Calculated properties

the reaction Rh(EtCp)(cod)* → Rh(cod)* + (EtCp)* on Rh(111) precovered with 7.6 O per nm² (1.57 nm² cell, cod: 1,5-cyclooctadiene) was studied in harmonic transition-state theory on RPBE//rev-vdW-DF2 (remark: the layer has a lower arrangement that the search missed; the layer rearranges into a higher form than its reference, and a lower one may exist; the search may have missed a lower arrangement of the layer; any barrier to entering the layer is left out; the saddle is mainly another motion than the bond's breaking; may be too fast, as any rise to the separated fragments isn't counted), where its common logarithm of the reaction probability per surface collision from the gas phase at 300 °C, layer blocking not included equals -24.3.
the reaction Ir(cod)(Cp)* → Ir(cyclo[CCHCHCHCH])(cod)* + H* on Ir(211) precovered with 7.7 O per nm² (1.82 nm² cell, cod: 1,5-cyclooctadiene) was studied in harmonic transition-state theory on optB88-vdW//rev-vdW-DF2 (remark: the same calculation in rev-vdW-DF2 missed its lab check on clean surfaces' barriers; the barrier may be too low, as DFT didn't follow the whole path; any barrier to entering the layer is left out; may be too fast, as any rise to the separated fragments isn't counted), where its common logarithm of the reaction probability per surface collision from the gas phase at 300 °C, layer blocking not included equals 0.0.